InGa4As2Sb3 [R3m] | PET-MAD-S 1.6 (machine-learned potential) | bulk modulus 53 GPa